DFT results

Within r²SCAN, the Mössbauer signal from 119Sn nuclei in Au₄In₂SbSn [Fmmm, #69] is found to have an isomer shift against CaSnO3 or SnO2 (Sn) of 2.33 mm/s, a quadrupole splitting (Sn) of -0.48 mm/s, a field gradient Vzz (Sn) of 5.56 ×10²¹ V/m² and a field gradient's asymmetry (Sn) of 0.55.